First-principles data

* F on O's site in amorphous InGaZnO4, mean over sites: HSE06 + transition-state theory with r²SCAN prefactors (remark: a learned potential made the glass; not checked against measurements; a lower hop is often missed; one hop doesn't show how mobile it is) log10 of the F hopping rate in s⁻¹ over the lowest barrier, charge state +1, at 100 °C -11.0, log10 of the F hopping rate in s⁻¹ over the lowest barrier, charge state +1, at 250 °C -4.0, log10 of the F hopping rate in s⁻¹ over the lowest barrier, charge state +1, at 400 °C -0.1